DFT results

Task: estimate the HSE03 result for Nb4AsP3 (Cm).
Answer: density of states N(E) averaged over approximately E<sub>F</sub> ± 0.4 eV 0.178 states/eV per atom

Q: What does PBEsol give for a HfTi<sub>4</sub>C<sub>2</sub>N<sub>3</sub>(001) slab (C2/m, no. 12) (19.3 Å thick film)?
A: The γ<sub>surf</sub> is 2.61 J m⁻².